Simulation summary

formula; symmetry; case; theory; remark; result
Zr3TiC2Pb2; P3m1; -; WC; -; density of states within about 0.2 eV of the Fermi energy 0.482 states/eV per atom
tetragonal LaAuCuGa2; P4/nmm; -; SevenNet-l3i5 (machine-learned potential); -; V/N 20.0 Å³/atom
L12 PuAl3; -; -; HSE; -; "density of states within about 0.4 eV of the Fermi energy 0.548 states/eV per atom; largest local spin magnetic moment μ_spin 5.067 μB"
Ti3MoCo2Si3; Amm2; -; HSE; -; computed band gap 0.00 eV
ScPt2Sn; Cmcm; -; r²SCAN; -; "crystal density 12.37 g cm⁻³; mean NN distance 2.744 angstrom; lattice parameter a 3.452 angstrom; lattice constant b 12.05 angstrom; unit-cell edge length c 7.148 angstrom; average distance from the Sn site to its 9 nearest neighbors 2.917 angstrom"
cubic Ba2IrO6; Fm-3m; +3% (110) biaxial strain; HISS; doubtful: the cell isn't fully relaxed; "density of states within about 0.2 eV of the Fermi energy 0.436 states/eV per atom; strain energy Es -0.311 meV per atom; avg. in-plane stress (+ = tension) 2.697 GPa"
SrMn7O12; Im-3; -2% biaxial strain in the (001) plane; r²SCAN; -; V/N 9.9 Å³/atom
trigonal Nb2Ti3Cu4; P-3m1; -; r²SCAN; -; V/N 14.9 Å³/atom
hexagonal NbAuGa; P-6m2; using the ZrAuGa cell parameters; PET-MAD-S 1.6 (machine-learned potential); -; "Hill-averaged shear modulus GH 46.45 GPa; isotropic Young's modulus in the Voigt–Reuss–Hill (VRH) scheme 121.6 GPa; elastic constant C11 203.2 GPa; elastic constant C12 131.2 GPa; elastic constant C13 71.41 GPa; elastic constant C33 103.2 GPa"
orthorhombic C5H3I2N; Fmm2; -; HSE06+D3; -; maximum first-shell bond length around iodine 2.098 angstrom
hexagonal Sc5Ge3; P63/mcm; +1.6% [1-100] uniaxial strain; r²SCAN; -; strain averaged over the two transverse directions -0.311 %
orthorhombic Ga4Al3P2As5; Imm2; -; GGA-PBEsol; -; E_f -0.38 eV atom⁻¹
monoclinic CsTiSe2; C2/c; -2% (100) biaxial strain; r²SCAN; doubtful; orientationally averaged effective hole mass (harmonic average) 4.221 m_e
orthorhombic Mo2Pd2GeSi; Pmc21; -; GGA-PBEsol; -; E_f -0.32 eV atom⁻¹
trigonal Zn6STe5; P3m1; -; GGA-PBEsol; -; average electron effective mass 0.12 m_e
tetragonal Ca2VO4; I4/mmm; -; GGA-PBEsol; -; "isotropic aggregate VS 4.667 km/s; Debye temperature ΘD from the average sound velocity 682.4 K"